an NbOI2-type monolayer of TaOBrI (Br above, I below), in a form with no polar shift, on its own relaxed lattice; r2SCAN+rVV10 (remark: not checked against measurements; it has no polar well); energy change on going from the polar form to this one: 0.0 meV per 8-atom cell
monolayer TaOClBr in the NbOI2 structure with alternating Cl and Br bridges and metal–metal dimers across the Cl bridges, paraelectric reference structure, own optimized lattice constants; r2SCAN+rVV10 (remark: not checked against measurements; it has no polar well); energy change on going from the polar form to this one: 0.0 meV per 8-atom cell
an NbOI2-type monolayer of NbOClI (Cl and I on alternate bridges, with the metals paired across Cl), in a form with the cell's two metals shifted opposite ways, on the polar form's lattice; DFT (PBEsol) (remark: not checked against measurements); energy change on going from the polar form to this one: 2.11 meV per 8-atom cell
NbOI2 monolayer (NbOI2 structure type), +4% biaxial strain, structure with the cell's two metal atoms off-centred in opposite directions, polar-form lattice; r2SCAN+rVV10 (remark: not checked against measurements); energy change on going from the polar form to this one: 16.93 meV per 8-atom cell
monolayer of TaOF2 isostructural with NbOI2, paraelectric reference structure, own optimized lattice constants; r2SCAN meta-GGA (remark: not checked against measurements; it has no polar well); energy change on going from the polar form to this one: 0.0 meV per 8-atom cell